Simulation summary

monoclinic ordered Sn₀.₇₅Si₀.₂₅O₂ [C2/m] by r²SCAN+D3(BJ) -> E_f -2.10 eV/atom
brucite H₂MgO₂ [P3̄m1] by HSE06@PBE -> theoretical bandgap 6.35 eV
Ti4Ru5Ni [P4/mmm], Fe substituting for Ru (next to 4 Ni, 6 Ru and 4 Ti), 20% Fe by r2SCAN meta-GGA -> mean density of states in a window of roughly ±0.4 eV centred on EF 0.475 states/eV per atom, degree of spin polarisation around EF -39.08 %, net μ_spin per cell 3.098 μ_B, max. atomic spin moment ms 2.789 μ_B
antifluorite Rb₂Se(110) surface [Fm3̄m], 23.0 Å film by r2SCAN meta-GGA -> ionization energy 3.48 eV
trigonal ordered Si₀.₅Ge₀.₂₅Sn₀.₂₅(112̄0) surface [P3m1], 4.1 Å film, hydrogen-capped by DFT (PBE) -> ionization energy 5.43 eV
rhombohedral ordered Cd₀.₅Hg₀.₅Se₀.₅Te₀.₅ [R3m] by AM05 -> E_f -0.33 eV/atom
PbCdSe2 [R-3m], (11-20) surface, 4.2 Å film by HSE06@PBE -> EA 3.22 eV
cubic SiC₂N₄ [Pn3̄m], substitutional boron on the carbon site (BC), 1 in 8 by RPBE -> substitution energy 0.11 eV
Bi2O2Se [I4/mmm], (100) surface, 3.9 Å film by HSE06 hybrid DFT -> theoretical direct band gap 2.265 eV
tetragonal ordered Mg₀.₅Zn₀.₅O(110) surface [P4/mmm], 6.4 Å film by PBE+D3 (remark: doubtful: it includes the strain energy of another functional's geometry) -> surface energy per unit area 1.26 J m⁻²
monoclinic ordered In₀.₄Ga₀.₄Al₀.₂As(010) surface [Cm], 8.2 Å film by PW91 -> EA 3.78 eV
cubic Si(001) surface [Ia3̄], 6.7 Å film, hydrogen-capped by DFT (PBE) -> excess energy per unit surface area vs. the bulk and free H₂ molecules 0.061 J m⁻²
monoclinic cobalt palladium nickel silicide (CoPd₂Ni₅Si₈) [Pm] by r2SCAN meta-GGA -> a-axis lattice constant 7.769 Å, lattice constant b 3.340 Å, cell length c 7.793 Å, theoretical density 6.516 g/cm³, ⟨dNN⟩ 2.282 Å, lattice angle β of the conventional cell 95.38 degrees
monoclinic ordered Sn₀.₅Ge₀.₅Se₀.₂₅Te₀.₇₅ [Cm] by DFT-LDA (remark: doubtful: it includes the strain energy of another functional's geometry) -> E_f -0.17 eV/atom
trigonal Au-Al-Sn compound AuAlSn₂(112̄0) surface [P3̄m1], 6.8 Å film by DFT (PBE) -> theoretical bandgap 0.00 eV
Bi₂OS₂, 2D slab by SCAN -> ionization energy 5.53 eV
orthorhombic ordered MoS₁.₅Se₀.₅ [Pmm2], substitutional chlorine on the selenium site (ClSe), 1 in 4 by PBE+D3(BJ) (remark: doubtful) -> net μ_spin per cell 0.110 μ_B, max. atomic spin moment ms 0.032 μ_B
tetragonal GeO₂ [P4₃2₁2] by DFT (PBE) -> a-axis lattice constant 5.078 Å, cell length c 7.313 Å [measured: a = 4.99, c = 7.06 Å (α-cristobalite type)]
trigonal ordered In₀.₂₅Al₀.₇₅N(112̄0) surface [P3m1], 8.0 Å film by HSE06@PBE -> ionization energy 6.14 eV
orthorhombic Al₃P₂As(100) surface [Imm2], 3.9 Å film by HSE06@PBE -> ionization energy 6.39 eV
rhombohedral sodium bismuth hydride (NaBiH₆) [R3̄], under -1.5% of biaxial strain in the (0001) plane by revPBE+D3(BJ) (remark: doubtful: it relaxed to a cell whose proportions differ from the given one's by over 8%) -> mean density of states in a window of roughly ±0.4 eV centred on EF 0.046 states/eV per atom
monoclinic ScSbSeTe₂ [Cm], 2D slab, 2 layers by PBE+D3(BJ) (remark: doubtful: the gap is so narrow that the bands may be crossed or inverted) -> theoretical direct band gap 0.141 eV
Cu2S, (001) film, about 8 Å thick by HSE06 hybrid DFT -> theoretical bandgap 2.14 eV
orthorhombic gallium niobium oxide (GaNbO₄) [Cmmm], (010)-oriented surface, 6.7 Å film by HSE06@PBE -> theoretical bandgap 4.84 eV